Calculated properties

COS adsorbed on bare NiSi(010), in the setting Pnma, whose b is the shortest axis, coverage 0.89 per nm², intact | r²SCAN+rVV10 (remark: the thin slab distorts; the surface is metastable, as it has a lower form) | E_def(surface) 0.30 eV | adsorbate strain energy (distortion/interaction analysis) 3.52 eV | interaction energy between the deformed adsorbate and the deformed surface -5.65 eV | nonlocal correlation contribution to the adsorption energy (dispersion) -0.32 eV | change in vibrational zero-point energy (ZPE) due to adsorption 0.01 eV | highest adsorbate harmonic frequency 1143 cm-1
one Pb atom on suspended single-layer 1H-WS2 containing one W vacancy | RPBE on r²SCAN+rVV10 geometries (remark: the same calculation in r2SCAN+rVV10 missed its lab check) | depth of the deepest binding site below the free-atom energy (positive if bound) 2.67 eV | transition-state energy for penetration relative to the free atom -0.84 eV | most favorable site energy, adatom on the perfect sheet as reference -2.23 eV | ETS for penetration vs. adatom on the pristine sheet -0.41 eV